Simulation summary

TMS-functionalized α-cristobalite SiO$_{2}$(101) with 2.4 O-TMS and 2.4 OH per nm², C atom (in a molecule with no bond to the surface; bonded to 3 H and C; 1.4 Å below the adsorbate-free surface's top heavy atom) of intact adsorbed acetylacetone (enol), coverage 0.61 per nm² / r2SCAN+rVV10 (remark: one of several forms of this termination; at best metastable, as a reacted form is lower) / shortest bond length C-H: 1.09 Å / longest bond length C-H: 1.10 Å / bond length C-C: 1.48 Å